Computed values

Task: estimate the r²SCAN+rVV10 result for orthorhombic antipolar Hf0.5Zr0.5O2 (space group No. 61, Pbca) containing beryllium on 6.25% of its cation sites and charge-balancing oxygen vacancies on 3.12% of its O sites (unstressed, disorder represented by a single Hf15Zr15Be2O62 quasirandom cell).
Answer: effective coordination number (ECN) of Be 3.0, average length of bonds to Be 1.570 Å, effective coordination number (ECN) of Hf 6.8, average length of bonds to Hf 2.130 Å, effective coordination number (ECN) of Zr 6.5 and average length of bonds to Zr 2.134 Å

Task: estimate the PBE0-D3(BJ) result for the gas-phase reaction AlMe2Br → AlMe2 + Br (remark: not checked against measurements).
Answer: BDE at 298 K 432.9 kJ mol⁻¹ and ΔS of reaction at T = 298 K and p = 1 bar 125 J/(mol K)

Q: What does r²SCAN+rVV10 give for the etch reaction Mo(s) + 3 CO(g) → Mo(CO)3(g) of solid Mo (Im-3m)?
A: The overall reaction energy, normalised to the number of atoms removed is 0.22 eV.

Q: What does PBEsol give for Hf0.5Zr0.5O2 in the tetragonal P42/nmc structure with Y replacing 6.25% of the cations, charge-balanced by vacancies on 1.56% of the O sites (coherent with the (001) plane of the polar phase at +1% biaxial strain, in its own most stable orientation, one SQS supercell (Hf15Zr15Y2O63)) (remark: not checked against measurements; the tetragonal cell is distorted, and is tetragonal only on average)?
A: The average ion-clamped dielectric constant ε∞ is 5.21.

Q: What does HSE06 give for As_O in argutite (GeO2) (remark: not checked against measurements)?
A: The full width at half maximum of the emission band at 300 K for hole capture at charge -1 is 0.64 eV.

Q: What does rev-vdW-DF2 give for SiCl2/Ir(111) (remark: this method missed its lab check on binding energies)?
A: The harmonic ΔG_ads at 200 °C, 10 Pa is -2.19 eV, the harmonic ΔG_ads at 300 °C, 10 Pa is -1.93 eV and the harmonic ΔG_ads at 400 °C, 10 Pa is -1.67 eV.

Task: estimate the LAK on r²SCAN geometries result for an In atom (bonded to 6 O; 3.70 Å from the defect) at an O vacancy holding one H (charge +1; as H on metal; the missing O was bonded to 2 Ga and 1 Zn; nearest metals Ga at 1.8 Å, Ga at 2.0 Å, Zn at 2.7 Å, Zn at 2.9 Å and Zn at 3.2 Å) in a-InGaZnO4 obtained at a quenching rate of 3 K ps⁻¹ (remark: such values missed their lab check, which had only other elements; a learned potential made the glass).
Answer: ¹¹⁵In NMR quadrupolar coupling parameter C_Q 187 MHz

Q: What does ωB97M(2)//PBE0-D3(BJ) give for the gas-phase reaction ZnMe2 + H2O → ZnMe(OH) + CH4 (remark: not checked against measurements)?
A: The 298 K reaction enthalpy is -65.1 kJ mol⁻¹.

Q: What does PBEsol (partly with r²SCAN force constants) + T-matrix and Boltzmann transport give for Ca_Si in zinc-blende SiC (charge state -1, 1 unpaired electron, free-carrier scattering neglected) (remark: the same calculation in r2SCAN missed its lab check on dopants that give free carriers; the defect's scattering is probably a little low; leaves out scattering by the defect's spin or reorientation; may not be converged in the phonon mesh; from a small supercell, whose images affect the defect strongly; sensitive to a small gap between the defect's levels)?
A: The phonon thermal conductivity at 300 K and a defect density of 1 × 10¹⁷ cm⁻³ is 480 W/m·K, the lattice component of the thermal conductivity at 300 K with 1 × 10¹⁸ defects per cm³ is 458 W/m·K, the lattice thermal conductivity (LTC) with 1 × 10^19 defects/cm^3 at T = 300 K is 355 W/m·K and the lattice thermal conductivity at 300 K for a defect concentration of 1 × 10²⁰ cm⁻³ is 173 W/m·K.

Task: estimate the r²SCAN result for the perfect screw dislocation in ZnSe (F-43m) (Burgers vector 1/2⟨110⟩, line along ⟨110⟩, lowest core structure found, dipole array with cores 20 Å apart) (remark: the same calculation in HSE06 missed its lab check).
Answer: HOMO position above bulk Ev, bulk bandgap 1.88 eV 0.12 eV and lowest unoccupied level relative to the bulk VBM (bulk band gap 1.88 eV) 1.77 eV

Q: What does transition-state theory on r²SCAN+rVV10 give for the ligand transfer O* + CF4 → O-CF3* + F*, which hands F to a top Al atom (originally bonded to 3 O) on bare α-Al2O3(0001) (1.37 nm² cell) (remark: not checked against measurements)?
A: The log10 of the rate per vacant site in s⁻¹ for barrier crossing from the gas phase, 1 Torr and 150 °C is -13.3, the log10 of the rate per vacant site in s⁻¹ for barrier crossing from the gas phase, 1 Torr and 250 °C is -10.4, the log10 of the rate per vacant site in s⁻¹ for barrier crossing from the gas phase, 1 Torr and 350 °C is -8.3, the log10 of the rate constant (s⁻¹) from the adsorbed state at 150 °C is -7.7, the log10 of the rate constant (s⁻¹) from the adsorbed state at 250 °C is -3.9 and the log10 of the rate constant (s⁻¹) from the adsorbed state at 350 °C is -1.2.

Task: estimate the r²SCAN result for one added water molecule (whole or as two hydroxyls) in amorphous In-Ga oxide (In:Ga = 1:1) (at a site beside a void where it rests at charge 0 as two hydroxyls, with O bonded to In at 2.12 Å, In at 2.17 Å, and O bonded to Ga at 1.99 Å, Ga at 2.09 Å, In at 2.27 Å) (remark: a learned potential made the glass; not checked against measurements, and a related check on crystals missed; one site in one model; includes a lasting rearrangement of the glass).
Answer: E_2OH − E_molecule -0.16 eV